1. cubic ordered InAs0.25P0.75 [P-43m], Ge_P: r2SCAN+rVV10 with HSE06 band edges ε(-1/0) − Ev 0.20 eV, Ec − ε(-1/0) 0.94 eV
2. orthorhombic ZnSr2P2 [Ibam], Er_Sr: HSE06 (remark: 4f levels left out) ε(0/+1) − Ev 1.37 eV, Ec − ε(0/+1) 0.03 eV
3. ErMoO4Cl [C2/m], Cl vacancy: HSE06 (remark: further charges may be stable; 4f levels left out) ε(0/+1) − Ev 3.10 eV, Ec − ε(0/+1) 0.66 eV
4. tetragonal ordered MgTe0.5Se0.5 [I-42d], V_Mg: r2SCAN+rVV10 with HSE06 band edges ε(0/+2) − Ev 0.72 eV, Ec − ε(0/+2) 2.54 eV, ε(-2/-1) − Ev 1.94 eV, Ec − ε(-2/-1) 1.33 eV
5. trigonal Sc2YN3 [P-3m1], Y_i: r2SCAN with HSE06 band edges (remark: further charges may be stable) ε(+2/+3) − Ev 0.90 eV, Ec − ε(+2/+3) 0.01 eV, ε(+1/+2) − Ev 0.91 eV, Ec − ε(+1/+2) 0.00 eV, ε(0/+1) − Ev 0.91 eV, Ec − ε(0/+1) 0.00 eV
6. BaSi7N10 [Pc], interstitial Si: HSE06 ε(-4/-2) − Ev 4.22 eV, Ec − ε(-4/-2) 1.05 eV
7. rock-salt MgO, nearest-neighbor Sc_Mg–Sc_Mg pair: HSE06 ε(+1/+2) − Ev 5.12 eV, Ec − ε(+1/+2) 1.42 eV, ε(0/+1) − Ev 6.06 eV, Ec − ε(0/+1) 0.49 eV
8. tetragonal Pt4ZrHf2Sb4 [I-42m], N_Sb, Wyckoff position 4e at (0, 0, 0.27): r2SCAN with HSE06 band edges (remark: further charges may be stable) ε(-2/-1) − Ev 0.46 eV, Ec − ε(-2/-1) 1.01 eV
9. α-YSF [P4/nmm], Br on S's site: r2SCAN with HSE06 band edges ε(0/+1) − Ev 2.26 eV, Ec − ε(0/+1) 0.02 eV
10. chalcopyrite GaCuTe2 [I-42d], Ni_Cu: DD-RSH-CAM ε(0/+1) − Ev 0.81 eV, Ec − ε(0/+1) 0.93 eV
11. tetragonal GeO2, V_O: r2SCAN with HSE06 band edges (remark: further charges may be stable) ε(0/+2) − Ev 2.46 eV, Ec − ε(0/+2) 1.27 eV
12. hexagonal Ta2Sr4O9 [P63/m], Li_Sr, Wyckoff position 4f (1/3, 2/3, 0.14): r2SCAN with HSE06 band edges (remark: further charges may be stable) ε(-1/+1) − Ev 1.13 eV, Ec − ε(-1/+1) 4.76 eV
13. orthorhombic Ba4B2ON4 [Cmce], V_O: DD-RSH-CAM (remark: further charges may be stable) ε(+1/+2) − Ev 2.41 eV, Ec − ε(+1/+2) 2.49 eV, ε(0/+1) − Ev 3.82 eV, Ec − ε(0/+1) 1.08 eV
14. 3C-SiC, Cu_Si: HSE06 ε(-1/0) − Ev 1.42 eV, Ec − ε(-1/0) 0.81 eV, ε(-2/-1) − Ev 1.98 eV, Ec − ε(-2/-1) 0.25 eV
15. zinc-blende ZnS [F-43m], Al_Zn: r2SCAN with HSE06 band edges (remark: further charges may be stable) ε(0/+1) − Ev 3.33 eV, Ec − ε(0/+1) 0.04 eV [measured: ZnS (zinc blende, F-43m): defect level below the conduction band 0.18 eV (single crystal, for Al, donor, heavily doped, carrier density vs temperature)]
16. Ba5Si2N6 [P212121], Co on Si's site, site 4a at 0.19 0.63 0.81: HSE06 ε(-2/-1) − Ev 1.98 eV, Ec − ε(-2/-1) 0.50 eV
17. tetragonal Ba2GeSb4S10 [P42/mbc], Te_Sb, 8h site at (0.13, 0.41, 0): DD-RSH-CAM ε(-1/+1) − Ev 1.21 eV, Ec − ε(-1/+1) 0.92 eV
18. monazite-type BiPO4, H_i: HSE06 ε(-1/+1) − Ev 4.44 eV, Ec − ε(-1/+1) 0.89 eV
19. monoclinic Ga4MgO7 [C2/c], Mg_i: r2SCAN with HSE06 band edges (remark: further charges may be stable) ε(+1/+2) − Ev 4.36 eV, Ec − ε(+1/+2) 0.15 eV, ε(0/+1) − Ev 4.47 eV, Ec − ε(0/+1) 0.04 eV
20. 2H-WS2 [P63/mmc], V_S: HSE06 ε(-1/0) − Ev 1.18 eV, Ec − ε(-1/0) 0.41 eV
21. Cd4SeS3 [Pmn21], Cd vacancy, site 2a at 0 0.16 0: r2SCAN+rVV10 with HSE06 band edges (remark: further charges may be stable) ε(-2/-1) − Ev 1.08 eV, Ec − ε(-2/-1) 0.96 eV
22. cubic ordered Mg0.75Cd0.25Te [P-43m], Te_i: r2SCAN+rVV10 with HSE06 band edges ε(0/+2) − Ev 0.57 eV, Ec − ε(0/+2) 2.19 eV, ε(-2/0) − Ev 2.53 eV, Ec − ε(-2/0) 0.22 eV
23. A-type La2O3, nearest-neighbor V_La–Zr_La pair: PBE0 (remark: the host may rearrange around Zr_La–v_La(0)) ε(-2/0) − Ev 2.04 eV
24. monoclinic ZnAg2SiS4 [Pc], N_S, at (0.61, 0.13, 0.01), Wyckoff 2a: DD-RSH-CAM ε(+1/+2) − Ev 0.21 eV, Ec − ε(+1/+2) 3.33 eV, ε(0/+1) − Ev 0.60 eV, Ec − ε(0/+1) 2.94 eV, ε(-1/0) − Ev 0.67 eV, Ec − ε(-1/0) 2.87 eV
25. cubic Y2O3 [Ia-3], nearest-neighbor V_Y–V_O pair: PBE0 (remark: the host may rearrange around v_O–v_Y(+3); the host may rearrange around v_O–v_Y(+2)) ε(+2/+3) − Ev 0.89 eV
26. tetragonal Sn2HgMgP4 [I-4], Li_Mg: r2SCAN+rVV10 with HSE06 band edges ε(-1/0) − Ev 0.03 eV, Ec − ε(-1/0) 1.32 eV
27. Sc2TeO6 [P42/mnm], interstitial Sc: r2SCAN with HSE06 band edges ε(+1/+3) − Ev 2.45 eV, Ec − ε(+1/+3) 1.90 eV, ε(-1/+1) − Ev 2.77 eV, Ec − ε(-1/+1) 1.57 eV
28. alpha-LaB3O6, Mg_La: r2SCAN with HSE06 band edges (remark: further charges may be stable) ε(-1/0) − Ev 1.69 eV, Ec − ε(-1/0) 5.70 eV
29. chalcopyrite AgAlS2 [I-42d], Cr on Al's site: HSE06 ε(0/+1) − Ev 0.55 eV, Ec − ε(0/+1) 2.60 eV, ε(-1/0) − Ev 1.69 eV, Ec − ε(-1/0) 1.46 eV
30. tetragonal In2S3 [I41/amd], N_S, 16h site at (0, 0.01, 0.75): r2SCAN with HSE06 band edges ε(+2/+3) − Ev 0.71 eV, Ec − ε(+2/+3) 1.16 eV
31. Ca2Hf7O16 [R-3], O vacancy, site 6c at 0 0 0.43: r2SCAN with HSE06 band edges (remark: further charges may be stable) ε(0/+2) − Ev 4.10 eV, Ec − ε(0/+2) 1.88 eV
32. cubic ordered ZnSe0.25S0.75 [P-43m], Se_Zn: r2SCAN with HSE06 band edges ε(+1/+2) − Ev 0.34 eV, Ec − ε(+1/+2) 2.69 eV, ε(0/+1) − Ev 0.78 eV, Ec − ε(0/+1) 2.25 eV, ε(-1/0) − Ev 2.10 eV, Ec − ε(-1/0) 0.93 eV